First-principles data

crystal & space group & method & result \\
\hline
Sb8Se9S3 & P-1 & the study of doping limits (r2SCAN+rVV10, against HSE06's band edges) & n-type doping limit (E_CBM − EF) 0.30 eV; p-type doping limit above the VBM 0.12 eV \\
Cs3Na2SnP3 & Cmce & the study of doping limits (r2SCAN+rVV10, against HSE06's band edges) & n-type doping limit (E_CBM − EF) -0.03 eV; p-type doping limit above the VBM 0.05 eV \\
WMoTe4 & Cm & the study of doping limits (r2SCAN+rVV10, against HSE06's band edges) & n-type doping limit (E_CBM − EF) -0.54 eV \\
Zn3Ti2O7 & Cmc21 & the study of doping limits (r2SCAN, against HSE06's band edges) & n-type doping limit (E_CBM − EF) 0.63 eV; p-type doping limit above the VBM 2.11 eV \\
In5Ga3O12 & P63/mmc & the study of doping limits (r2SCAN, against HSE06's band edges) & n-type doping limit (E_CBM − EF) -1.82 eV \\
B2CS & I-42d & the study of doping limits (r2SCAN, against HSE06's band edges) & n-type doping limit (E_CBM − EF) 0.27 eV; p-type doping limit above the VBM -0.30 eV \\
SrB2S4 & P21/c & the study of doping limits (r2SCAN, against HSE06's band edges) & n-type doping limit (E_CBM − EF) 1.63 eV; p-type doping limit above the VBM 0.16 eV; larger of the doping-limit offsets EC − E_lim(n) and E_lim(p) − EV 1.63 eV \\
Al7Sb2Te8 & P1 & the study of doping limits (r2SCAN+rVV10, against HSE06's band edges) & n-type doping limit (E_CBM − EF) 0.69 eV; p-type doping limit above the VBM 1.14 eV; lower of the two doping limits, each measured into the gap from its band edge 0.69 eV \\
Y7ScO12 & C2/c & the study of doping limits (r2SCAN, against HSE06's band edges) & n-type doping limit (E_CBM − EF) 0.03 eV; p-type doping limit above the VBM 0.79 eV \\
PbSnP2S6 & P21 & the study of doping limits (r2SCAN, against HSE06's band edges) & n-type doping limit (E_CBM − EF) 1.01 eV \\
Mg3Zn5Pt4O16 & P2/m & the study of doping limits (r2SCAN, against HSE06's band edges) & n-type doping limit (E_CBM − EF) 0.65 eV; p-type doping limit above the VBM 0.72 eV; lower of the two doping limits, each measured into the gap from its band edge 0.65 eV \\
AgSbTeO6 & P-31c & the study of doping limits (r2SCAN, against HSE06's band edges) & n-type doping limit (E_CBM − EF) 0.06 eV; p-type doping limit above the VBM 0.75 eV \\